α-cristobalite SiO2(101) with 4.9 single silanols per nm², band of the Si-O stretch of OH bonded to Si (mixed with the motion of the slab's own bonds; bend of OH bonded to Si; 7 modes per cell) at the reacting site before the step Hf-O-H* + ZrCl4 → Hf-O-ZrCl3* + HCl (earlier: HfCl4 binds at O-H and loses Cl as HCl, then H2O replaces the grafted group's Cl with OH, releasing HCl (three times)), 1.6 nm² cell by r2SCAN+rVV10 (remark: not checked against measurements) → infrared intensity (per cell, field normal to the surface) 430 km/mol